crystal & space group & system & method & remark & result & lab value \\
\hline
BaPdS2 & Cmcm & - & strained cells' levels (r2SCAN, without spin-orbit coupling) & - & electrons' deformation potential 3.0 eV & - \\
platinum disulphide (PtS$_{2}$) & P$\bar{3}$m1 & - & vdW-DF-cx & - & formation energy -0.41 eV per atom & formation enthalpy = -108.8 kJ/mol \\
Sn4As & R-3m & - & r²SCAN & - & density 6.76 g/cm³; energy above competing phases 106 meV/atom; cohesive energy 3.11 eV/atom; states at Fermi level 0.37 per eV per atom & - \\
DyHg$_{2}$ & P6/mmm & - & r2SCAN, with independent particles & - & film's extinction coefficient k at 193 nm 1.71; film's refractive index n at 193 nm 0.69; thickness for an optical density of 3 at 193 nm 68 nm & - \\
ZrSn$_{2}$Se$_{4}$ & Pbam & - & r2SCAN+rVV10 & - & volume 28.5 Å³ per atom & - \\
Zn$_{2}$TiGeN$_{4}$ (110) & Pc & - & r²SCAN & may be polar & surface energy 1.81 J/m² & - \\
SrLaNiO4 & I4mm & - & r2SCANh & the magnetic order is undecided & net magnetic moment 0.00 μB per atom & - \\
Au$_{3}$AsS$_{3}$ & P$\bar{4}$3m & - & r2SCAN+rVV10 & - & volume 30.9 Å³ per atom & - \\
Ti$_{2}$CuAl$_{5}$ & P4/mmm & spin-orbit: if heavy & phonons alone in r2SCAN, at 300 K & - & phonon-limited resistivity at 300 K in r2SCAN, with any correction for spin-orbit coupling 9.12 μΩ cm; mean free path of electrons at 300 K in r2SCAN, with any correction for spin-orbit coupling 17.9 nm & - \\
ScBi2 & P4/nmm & - & r²SCAN & - & theoretical band gap 0.00 eV & - \\
CaMg2Pd & Cmcm & - & r²SCAN & - & bulk modulus 46 GPa & - \\
Cs$_{2}$S$_{2}$O$_{5}$ & P2$_{1}$/m & - & HSE & - & theoretical band gap 4.67 eV & - \\